DFT results

formula; case; method; remark; result
gaseous SnHEt⁻; doublet, anion of: ethylhydridotin; ωB97X-D3(BJ); -; "distance from the tin centre to a ligand hydrogen atom 1.805 Å; distance from the tin centre to a ligand carbon atom 2.240 Å; angle subtended at Sn by C and H 92 deg"
an intermediate of the gas-phase ligand exchange Ta(CH3)3Cl2 + AlH3 → TaH(CH3)2Cl2 + AlH2(CH3); singlet, with both the old and the new bonds; r2SCAN-D4//ωB97X-D3(BJ); not checked against measurements; enthalpy relative to the separated reactants at 298 K -71.4 kJ mol⁻¹